* bare Mo(110) versus α-cristobalite SiO2(101) with 4.9 Si-H per nm², initial uptake of MoCl5 after the inhibitor aniline (100 Pa; a full layer wherever it stays), under 10 Pa of precursor: transition-state theory on optB88-vdW//r2SCAN+rVV10 (no better than guessing on published processes) (remark: r2SCAN+rVV10 missed its lab check on sticking probabilities; first steps on ideal surfaces, not a film's selectivity; the limits are for a further step that takes 1 s or no time; this approach missed its lab check on selectivity) lower limit of log10 of the uptake rate on Mo(110) over that on H-terminated cristobalite (250 °C) 8.5, lower limit of log10 of the uptake rate on Mo(110) over that on H-terminated cristobalite (400 °C) 6.2, lower limit of log10 of the uptake rate on Mo(110) over that on H-terminated cristobalite (550 °C) 5.1, upper limit of log10 of the uptake rate on Mo(110) over that on H-terminated cristobalite (250 °C) 13.1, upper limit of log10 of the uptake rate on Mo(110) over that on H-terminated cristobalite (400 °C) 11.3, upper limit of log10 of the uptake rate on Mo(110) over that on H-terminated cristobalite (550 °C) 8.0